Calculated properties

Within RPBE on r²SCAN geometries, one impact of a neutral 50 eV Ar atom on Cl-terminated Si(100)-(2×1) (one Cl per dimer atom) (incident at 30° from the normal, on a line that passes 1.19 Å from Cl 1.9 Å above the top and 1.03 Å from Si 1.2 Å below the top, slab at 0 K) (remark: not checked against measurements; one trajectory, not a mean) is found to have a total-energy difference, final state (relaxed slab, departed species at rest) minus initial state (undisturbed slab, free projectile) of 7.23 eV.
Within PBEsol on r²SCAN geometries, one impact of a neutral 25 eV Ar atom on bare amorphous Al$_2$O$_3$ (incident along the normal, on a line that passes 0.83 Å from O 1.5 Å below the top and 1.21 Å from Al 1.9 Å below the top, slab at 0 K) (remark: not checked against measurements; one trajectory, not a mean; a learned potential made the glass) is found to have a total-energy difference, final state (relaxed slab, departed species at rest) minus initial state (undisturbed slab, free projectile) of 1.04 eV.